DFT results

- ScAl3O6 in Cm: PBEsol volumetric mass density 3.828 g/cm3, average nearest-neighbour interatomic distance 1.867 angstrom, length of lattice vector a 10.78 angstrom, b-axis length 2.925 angstrom, cell length c 6.343 angstrom, angle between the a and c axes of the conventional cell 105.8 °
- In3Ga3P3SbAs2 in Cm: PBEsol volumetric mass density 5.091 g/cm3, average nearest-neighbour interatomic distance 2.475 angstrom, length of lattice vector a 21.41 angstrom, b-axis length 4.101 angstrom, cell length c 6.821 angstrom, angle between the a and c axes of the conventional cell 90.02 °
- Sc2AlInN4 in Pmm2: PBEsol volumetric mass density 5.471 g/cm3, average nearest-neighbour interatomic distance 2.168 angstrom, length of lattice vector a 3.138 angstrom, b-axis length 4.472 angstrom, cell length c 6.224 angstrom, average distance from In to its 6 nearest neighbors 2.250 angstrom
- AlIn3Ga2P2Sb4 in C2: r2SCAN volumetric mass density 5.102 g/cm3, average nearest-neighbour interatomic distance 2.582 angstrom, length of lattice vector a 6.125 angstrom, b-axis length 18.39 angstrom, cell length c 6.125 angstrom, angle between the a and c axes of the conventional cell 90.25 °